DFT results

- amorphous InGaZnO<sub>4</sub> with a low mass density of 4.75 g cm⁻³, Zn atom (bonded to 4 O; to 5 O without the defect; 2.53 Å from the defect) at an O vacancy (charge +2; the missing O was bonded to 1 In, 1 Ga and 1 Zn; nearest metals Ga at 2.1 Å, In at 2.5 Å, Zn at 2.5 Å, In at 3.3 Å and Ga at 3.4 Å): HSE06 on r2SCAN geometries (remark: such values missed their lab check; a learned potential made the glass) zinc-67 quadrupolar coupling C_Q -16.9 MHz
- WC in P-6m2, interstitial O, under 1 bar each of H2O and H2, if no compound forms: r2SCAN+rVV10 on rescaled r2SCAN geometries (remark: not checked against measurements) base-10 logarithm of the solid solubility of oxygen at 100 °C in atoms per matrix atom -60.4, base-10 logarithm of the solid solubility of oxygen at 400 °C in atoms per matrix atom -34.7, base-10 logarithm of the solid solubility of oxygen at 800 °C in atoms per matrix atom -22.7
- model 3 of the SiO<sub>2</sub>/Si(001) interface, Si atom (bonded to 3 O at 1.63 to 1.65 Å and 1 Si at 2.39 Å; 1.8 Å from the defect's centre; 0.1 Å into the amorphous SiO2 from the interface) at a Si vacancy (charge 0; 0.6 Å into the Si from the interface) in a stack: HSE06 ΔSCF (remark: atoms' shifts narrowly missed their lab check; one small model of the interface; includes a wider rearrangement of the stack; atoms move off their sites; the frozen core made Si's shifts 12% too large in test molecules; includes this model's interface dipole) ΔBE(Si 2p) vs. the interior mean of defect-free Si 2.99 eV
- N-doped monoclinic Hf<sub>0.5</sub>Zr<sub>0.5</sub>O<sub>2</sub> (P21/c) with N on 9.38% of anion sites and charge-compensating vacancies on 4.69% of O sites, relaxed lattice parameters and positions (zero stress), one Hf<sub>16</sub>Zr<sub>16</sub>O<sub>55</sub>N<sub>6</sub> SQS, no configurational averaging: r²SCAN (remark: not checked against measurements) shortest edge length of the pseudo-cubic unit cell 5.172 Å, intermediate edge length of the pseudocubic cell 5.179 Å, longest pseudocubic axis 5.317 Å
- lone Ni adatom on the bare (010) face of NiSi (space group No. 62 in the Pnma setting, b shortest): rev-vdW-DF2 (remark: the same calculation in r2SCAN+rVV10 missed its lab check on metal adatoms; the program warned about an electronic state; the thin slab distorts; the surface is metastable, as it has a lower form) atomic adsorption energy with respect to the isolated atom (negative means binding) -5.421 eV
- bare Cu(111) slab, reaction HfCpCl3 → HfCl3* + C5H5* (HfCpCl3 = trichloro(cyclopentadienyl)hafnium) at a full inhibitor layer of acetylacetone (enol) (bound by Hacac → C5H7O2* + ½ H2; 2.7 per nm²), in-plane cell area 1.48 nm², pressure of the gas 10 Pa: transition-state theory on optB88-vdW//r2SCAN+rVV10 (remark: not checked against measurements; from a constrained structure, not a true saddle; includes a rearrangement of the surface; the inhibitors move aside, over an unknown barrier; with estimated vibrations) log10 of the reverse rate constant in s⁻¹ at 250 °C -1.2
- (Sc_Al, O_N) defect pair at the 180° domain wall parallel to (21-30) in hexagonal wurtzite AlN, kinked IDB*, kink spacing 2½ cells, migrating by kink motion, charge state +1, defect at fractional coordinates (0.333, 0.667, 0) and (0.667, 0.333, 0) of the nonpolar parent cell, one defect per 82 Å² of wall: LDA on r2SCAN+rVV10 geometries (remark: not checked against measurements) activation energy for motion of an equal area of pristine domain wall 0.976 eV
- 4H-SiC(000-1) with bilayer-height steps and H termination away from the reaction site, reaction CH3* + H* → CH4(g) (recombinative desorption) at two neighbouring atoms of a step's edge (Si-CH3 and Si-H), 2.62 nm² slab cell: r2SCAN+rVV10 (remark: not checked against measurements; a state with two lone dangling bonds may have a lower, spin-polarized form; a structure isn't fully relaxed; its electronic state is in doubt) reaction energy including product desorption 2.75 eV, reaction energy, final state = products on the surface before desorption 2.60 eV, energy cost of desorbing the gaseous product from the surface 0.15 eV
- amorphous Ga2O3, O atom (neighbours Ga at 1.82 Å (which has 4 O), Ga at 1.85 Å (3 O), Ga at 2.18 Å (5 O); 2.17 Å from the defect) at an O vacancy holding one H (charge 0; as H on metal; the missing O was bonded to 3 Ga; nearest metals Ga at 2.2 Å, Ga at 2.4 Å, Ga at 2.6 Å, Ga at 3.1 Å and Ga at 3.3 Å): HSE06 on r2SCAN geometries (remark: a learned potential made the glass; this form is never the stable one in HSE06) N<sub>s</sub>↑ − N<sub>s</sub>↓ in the atom's PAW sphere 0.006 electrons, l = 1 projected spin population in the atom's PAW augmentation sphere 0.048 electrons
- one Pb atom on free-standing graphene with a four-atom hole (one C and its three neighbours), where it lands, in a periodic sheet of 68 atoms: r2SCAN+rVV10 Φ (atom side) 3.53 eV
- gas-phase reaction Y(iPr)Cl2 → YCl2 + iPr: a collision-limit estimate on ωB97M(2)//PBE0-D3(BJ) (remark: not checked against measurements) common logarithm of an upper bound on the high-pressure-limit rate constant in s⁻¹ at 200 °C -8.4, common logarithm of an upper bound on the high-pressure-limit rate constant in s⁻¹ at 300 °C -3.5, common logarithm of an upper bound on the high-pressure-limit rate constant in s⁻¹ at 400 °C -0.1
- aluminum nitride (AlN), barium substitutional on aluminum, q = -1, defect density 1×10²⁰ cm⁻³, without phonon-carrier scattering: PBEsol (partly with r2SCAN force constants) + T-matrix and Boltzmann transport (remark: the same calculation in r2SCAN missed its lab check on dopants that give free carriers; from a small supercell, whose images affect the defect strongly) average phonon-defect scattering rate at 2 THz due to the mass difference only 3.6 ns⁻¹, average phonon-defect scattering rate at 3 THz due to the mass difference only 42 ns⁻¹, average phonon-defect scattering rate at 4 THz due to the mass difference only 370 ns⁻¹, average phonon-defect scattering rate at 6 THz due to the mass difference only 92 ns⁻¹, average phonon-defect scattering rate at 8 THz due to the mass difference only 65 ns⁻¹, average phonon-defect scattering rate at 12 THz due to the mass difference only 68 ns⁻¹